Computed values

a-InGaZnO4 cooled at a rate of 3 × 10¹² K/s, O atom (bonded to 1 Ga and 2 Zn at 1.85 to 2.07 Å), quenched sample no. 5, free of defects / r2SCAN (remark: such values missed their lab check; a learned potential made the glass) / electric quadrupole coupling constant C_Q of the O-17 nucleus: 4.73 MHz / η (EFG): 0.33